Q: What does DFT-r2SCAN give for Cr₃W₂ in C2/m, No. 12?
A: The cell volume per atom is 13 Å^3/atom.

Task: estimate the DFT-r2SCAN result for a Pd atom occupying a Pt lattice site (site 1 of 3) in Pt₅Ni₃Cu₈ in C2/m, No. 12 (1 in every 15 substituted).
Answer: average DOS within approximately ±0.4 eV of the Fermi level 0.715 states/eV per atom

Q: What does DFT-PBEsol give for a P atom occupying a N lattice site (site 3 of 6) in ordered Sc₀.₅Al₀.₅N in Pm, No. 6 (1 in every 12 substituted)?
A: The substitutional energy is 4.3 eV.

Task: estimate the PET-OMat-S (machine-learned potential) result for FeCo₃Pt in P2₁/m, No. 11 (remark: without LO-TO splitting).
Answer: maximum zone-center phonon frequency (no LO-TO splitting) 245 1/cm

Q: What does DFT-r2SCAN give for the FrK₂H₃ (112̄0) surface in P3̄m1, No. 164 (8.3-Å-thick slab)?
A: The specific surface energy is 0.2 J m-2.

Task: estimate the HISS result for the FeCo₇ (112̄0) surface in P6̄m2, No. 187 (4.9-Å-thick slab) (remark: doubtful: it includes the strain energy of another functional's geometry).
Answer: specific surface energy 1.2 J m-2

Task: estimate the DFT-r2SCAN result for Ti₃Cu₂AgS₈ in R3̄m, No. 166.
Answer: elastic modulus C33 141.1 GPa, elastic modulus C44 14.09 GPa, largest normal-mode wavenumber at the simulation cell's Brillouin-zone center 379.2 1/cm, alloy formation enthalpy from the R3̄m parent compounds Ti₃Cu₃S₈ and Ti₃Ag₃S₈ 4.248 meV/atom, polycrystalline Poisson's ratio ν (Hill average) 0.368 and longitudinal sound velocity vl (polycrystalline) 5.482 km/s

Task: estimate the SOGGA result for the Fe₃In (101̄0) surface in P6₃/mmc, No. 194 (9.3-Å-thick slab).
Answer: magnetic moment 1.8 μB per atom

Task: estimate the DFT-PBEsol result for an O atom occupying a Cl lattice site (next to 1 Mg and 2 Mn) in a sheet of Mg₂MnCl₆ (1 in every 18 substituted).
Answer: valence band maximum below the vacuum level 5.9 eV

Task: estimate the DFT-r2SCAN result for a neutral vanadium monovacancy (6-fold site) in hexagonal Laves phase TaV₂ (tantalum-rich, 36 atoms/cell).
Answer: formation energy 2.7 eV

Task: estimate the r²SCAN+SOC result for BaRh2Zn2 in I4/mmm.
Answer: average DOS within approximately ±0.4 eV of the Fermi level 0.466 states/eV per atom

Task: estimate the DFT-r2SCAN result for a neutral S monovacancy in thiospinel Sc₂MnS₄ (supercell size: 28 atoms) (remark: not the ground state).
Answer: avg. 1NN radial relaxation around the defect (+ outward, − inward) 0.687 Å and max. displacement of host atoms 1.784 Å

Task: estimate the B1WC result for Cd2Hg8Se3S5Te2 in C2 (remark: doubtful: it includes the strain energy of another functional's geometry).
Answer: alloy formation enthalpy from the I4̄m2 parent compounds CdHg₄Se₄Te and CdHg₄S₄Te 10.00 meV/atom

Q: What does DFT-HSE06 give for Ga₆Al₂N₇P in P3m1, No. 156?
A: The formation energy from the elements is -0.6 eV/atom.

Q: What does PET-OMat-S (machine-learned potential) give for InBiSb in P6₃/mmc, No. 194?
A: The cell volume per atom is 31 Å^3/atom.

Task: estimate the DFT-r2SCAN result for Pt2AgGa2 in P4/mbm.
Answer: average DOS within approximately ±0.2 eV of the Fermi level 0.205 states/eV per atom